First-principles data

Task: estimate the PET-OMAD-S (machine-learned potential) result for lutetium-site yttrium (Y(Lu)) in LuAuAl (P31m) (1 of 9 replaced).
Answer: substitution energy -0.1 eV

Task: estimate the r²SCAN+SOC result for the (010) surface of Hf3Mo2Pd (Cmmm) (13.7 Å film).
Answer: density of states within about 0.2 eV of the Fermi level 0.929 states/eV per atom

Q: What does HSE06 give for a neutral S vacancy in Ag2ZnSnS2Te2 (Fmm2) (32-atom cell)?
A: The calculated widest gap near the Fermi level is 0.353 eV and the calculated gap between filled and empty levels is 0.353 eV.

Q: What does GW (G₀W₀@HSE06) give for a neutral indium-on-gallium antisite (In(Ga)) (site 2 of 2) in InGa3Al2N6 (C222) (24-atom host supercell)?
A: The calculated widest gap near the Fermi level is 3.342 eV and the calculated gap between filled and empty levels is 3.342 eV.

Task: estimate the PET-OMAD-S (machine-learned potential) result for the (010) facet of Hf3Rh2CuGaAl2 (Amm2) (6.2 Å thick).
Answer: surface energy 2.1 J/m2

Q: What does PET-MAD-S 1.6 (machine-learned potential) give for ZrCu2Zn (Fm-3m)?
A: The formation energy is -0.3 eV/atom.

Task: estimate the MS-B86bl result for the (110) facet of V2Pd3 (Cmcm) (8.9 Å thick).
Answer: work function 3.8 eV

Task: estimate the PBEsol result for neutral interstitial nitrogen (N(i)) in Ba4In2O (P2_1/m) (28-atom simulation cell, with respect to the elemental phases).
Answer: formation energy -0.8 eV

Task: estimate the r2SCAN result for nitrogen-site oxygen (O(N)) in Mn7PdN2 (P4/mmm) (1 of 8 replaced).
Answer: density of states within about 0.4 eV of the Fermi level 0.774 states/eV per atom, spin polarisation near the Fermi level 29.59 %, net spin moment of the cell 81.87 μB and largest spin moment on one atom 3.507 μB

Task: estimate the rMS-RPBEl result for neutral interstitial fluorine (F(i)) in In3PAs2 (P6_3mc) (36-atom simulation cell, with respect to the elemental phases) (remark: doubtful: it includes the strain energy of another functional's geometry).
Answer: formation energy -1.7 eV

Q: What does r2SCAN give for neutral interstitial hydrogen (H(i)) in MgRhCu2 (P4/mmm) (32-atom host supercell)?
A: The largest shift of a host atom is 0.078 Å.

Q: What does HSE06 give for a neutral yttrium vacancy (V(Y)) (site 1 of 2) in Y3TaPt12 (P4/mmm) (32-atom simulation cell, with respect to the elemental phases) (remark: doubtful: it includes the strain energy of another functional's geometry)?
A: The formation energy is 6.5 eV.

Task: estimate the r2SCAN result for a neutral antimony vacancy (V(Sb)) in LiAcSbH (P3m1) (32-atom simulation cell, with respect to the elemental phases).
Answer: formation energy 4.1 eV

Task: estimate the optB88-vdW result for a neutral mercury-on-tellurium antisite (Hg(Te)) (next to 3 Cd and 1 Hg) in Cd5HgS4Te2 (P1) (24-atom simulation cell, with respect to the elemental phases) (remark: doubtful: it includes the strain energy of another functional's geometry).
Answer: formation energy 1.5 eV

Task: estimate the r2SCAN result for the (101) facet of FeCo3Ga2 (P4/mmm) (8.1 Å thick).
Answer: density of states within about 0.2 eV of the Fermi level 0.428 states/eV per atom and largest spin moment on one atom 3.161 μB

Task: estimate the PBEsol result for ZrPd2Si2 (I4/mmm).
Answer: density of states within about 0.4 eV of the Fermi level 0.516 states/eV per atom